Computed values

Within PBEsol, UMn4P2(001) (P42/mnm, No. 136) (8.9 Å film) (remark: doubtful) is found to have a work function of 4.08 eV. MnCu4S5(100) (I-4, No. 82) (8.1 Å film) was studied in vdW-DF2, where its work function equals 5.70 eV. LaPtAuGa2(110) (P4/nmm, No. 129) (4.4 Å film) was studied in r2SCAN, where its work function equals 3.35 eV. The (11-20) surface of BaPd2Ge (R-3m) (8.7 Å film) was studied in HSE06, where its work function equals 3.15 eV. SrCd2(110) (Imma, No. 74) (8.5 Å film) was studied in LDA, where its work function equals 3.29 eV. Within r2SCAN+D3(BJ)-ATM, Ti2Se3(11-20) (R-3c, No. 167) (12.5 Å film) is found to have a work function of 4.83 eV. Within LDA, VCoNi2Si5(100) (Imm2, No. 44) (5.7 Å film) is found to have a work function of 4.94 eV. Mn3Zn2Ga2(100) (C2/m, No. 12) (13.4 Å film) was studied in r2SCAN, where its work function equals 4.20 eV. Within HSE06, AgZn4(101) (I4/mmm, No. 139) (8.2 Å film) is found to have a work function of 4.28 eV. Au2SnSb2(11-20) (R-3m, No. 166) (8.2 Å film) was studied in PBEsol, where its work function equals 4.50 eV. VPd2(100) (Immm, No. 71) (12.1 Å film) was studied in r2SCAN, where its work function equals 4.31 eV. NbFe4B2(100) (Cmmm, No. 65) (5.0 Å film) was studied in PBEsol, where its work function equals 4.80 eV. Within HSEsol, the (010) surface of CaLaNiCu (Amm2) (3.9 Å film) is found to have a work function of 2.72 eV. BaCaSb(100) (P4/nmm, No. 129) (7.4 Å film) was studied in PBEsol, where its work function equals 2.79 eV. Within HSE06, Ba2MgAu(11-20) (R3m, No. 160) (4.7 Å film) is found to have a work function of 2.50 eV. A Bi substitutional on Sn in a sheet of ordered Sn0.5Ge0.5Se2 (1 in 4) was studied in revTPSS, where its work function equals 5.93 eV. Nb2V3Fe(10-10) (P63/mmc, No. 194) (8.6 Å film) was studied in PBEsol, where its work function equals 4.25 eV. Within r2SCAN, the (001) surface of PdSbF6 (Fm-3m) (4.2 Å film) is found to have a work function of 6.76 eV. TaNiP(100) (Pnma, No. 62) (9.1 Å film) was studied in HISS, where its work function equals 5.18 eV. Ta3Pt4(110) (I4/mmm, No. 139) (11.9 Å film) was studied in r2SCAN+SOC, where its work function equals 4.90 eV. Within PBEsol+D3(BJ)-ATM, VAu(010) (P21/m, No. 11) (5.5 Å film) is found to have a work function of 4.41 eV. Within HSE12, LiAg3Ru2O6(010) (C2/m, No. 12) (13.3 Å film) (remark: doubtful: this k-mesh is coarse for a metal) is found to have a work function of 4.84 eV. Within PBEsol, HoCuAs2(101) (P4/nmm, No. 129) (3.6 Å film) is found to have a work function of 4.33 eV. A slab model of the (0001) surface of CoPd (about 8 Å thick ({111} on the underlying cubic axes), with Pt for the outermost Pd) was studied in HSE06 (remark: doubtful: the run may have ended in a false, metastable or unconverged electronic or spin state), where its work function equals 5.43 eV.